Calculated properties

DFT (r2SCAN) run on Rh2TiSn (P4/mmm) finished: calculated VBM–CBM gap = 0.00 eV
rev-vdW-DF2 run on orthorhombic LiSbS2 (No. 62) finished: calculated VBM–CBM gap = 1.65 eV
DFT (r2SCAN) run on alpha-bismuth oxide (No. 14) finished: calculated VBM–CBM gap = 2.76 eV [measured: band gap 2.8 eV (α, monoclinic)]
hybrid DFT (HSE06) run on rhombohedral HfGaLaBaO6 (No. 146) finished: calculated VBM–CBM gap = 6.18 eV
hybrid DFT (HSE06) run on triclinic Ga24In8O47Te (No. 1) finished: calculated VBM–CBM gap = 2.24 eV
hybrid DFT (HSE06) run on orthorhombic Ir2Si (No. 62) finished: calculated VBM–CBM gap = 0.00 eV
DD-r2SCANH with spin-orbit coupling run on orthorhombic zinc uranate (ZnUO4) (No. 60) finished: calculated VBM–CBM gap = 3.30 eV
r2SCAN+rVV10 run on orthorhombic TiMg4Na (No. 51) finished: calculated VBM–CBM gap = 0.00 eV
DFT (r2SCAN) run on monoclinic rhenium(V) oxide (Re2O5) (No. 15), no spin finished: calculated VBM–CBM gap = 0.00 eV
r2SCAN+U run on orthorhombic barium ruthenate (BaRuO3) (No. 33) finished: calculated VBM–CBM gap = 1.12 eV
r2SCAN+rVV10 run on monoclinic tetraarsenic trisulfide (As4S3) (No. 11) finished: calculated VBM–CBM gap = 2.27 eV
hybrid DFT (HSE06) run on orthorhombic RbSrGaP2O8 (No. 21) finished: calculated VBM–CBM gap = 5.95 eV
hybrid DFT (HSE06) run on triclinic Mo2HgCaO8 (No. 2) finished: calculated VBM–CBM gap = 3.79 eV
hybrid DFT (HSE06) run on orthorhombic AgBa2Li3Te4 (No. 26) finished: calculated VBM–CBM gap = 2.27 eV
DFT (r2SCAN) run on orthorhombic Be13C5N2 (No. 58) finished: calculated VBM–CBM gap = 1.78 eV
hybrid DFT (HSE06) run on trigonal C17H23 (No. 147) finished: calculated VBM–CBM gap = 3.10 eV
DFT (r2SCAN) run on ZnTa27WSi8N40 (R3m) finished: calculated VBM–CBM gap = 0.00 eV
hybrid DFT (HSE06) run on Li2VO3(OH) (P21) finished: calculated VBM–CBM gap = 4.66 eV
hybrid DFT (HSE06) run on rhombohedral Zn4Mg15O19 (No. 148) finished: calculated VBM–CBM gap = 5.09 eV
hybrid DFT (HSE06) run on cubic Cd7HgTe8 (No. 216) finished: calculated VBM–CBM gap = 1.28 eV
hybrid DFT (HSE06) run on monoclinic Ta3NdO9 (No. 11) (remark: 4f levels left out) finished: calculated VBM–CBM gap = 4.81 eV
DD-r2SCANH with spin-orbit coupling run on monoclinic AlBeY2BO7 (No. 4) finished: calculated VBM–CBM gap = 8.35 eV
rev-vdW-DF2 run on R-Nb2O5 (C2/m) finished: calculated VBM–CBM gap = 2.21 eV [measured: Nb2O5 (phase not stated): band gap 3.4 eV (approximate)]
hybrid DFT (HSE06) run on CuGeSiP3 (Cm) finished: calculated VBM–CBM gap = 0.38 eV
hybrid DFT (HSE06) run on Ba2BiInO6 (C2/m) finished: calculated VBM–CBM gap = 1.30 eV
hybrid DFT (HSE06) run on hexagonal InMg2N (No. 194) finished: calculated VBM–CBM gap = 0.00 eV
hybrid DFT (HSE06) run on monoclinic Nb15Cu2Ba10Rb3O50 (No. 10) finished: calculated VBM–CBM gap = 1.55 eV
hybrid DFT (HSE06) run on cubic Cs2B6H6 (No. 225) finished: calculated VBM–CBM gap = 5.20 eV
hybrid DFT (HSE06) run on MnSc2Se2S2 (Cm) finished: calculated VBM–CBM gap = 1.77 eV
hybrid DFT (HSE06) run on NaGaSe2 (I4/mcm) finished: calculated VBM–CBM gap = 2.63 eV
HSE06+D3 run on triclinic MoLiSe2 (No. 2) finished: calculated VBM–CBM gap = 1.21 eV
DFT (r2SCAN) run on Nb2Ni3Si (R-3m) finished: calculated VBM–CBM gap = 0.00 eV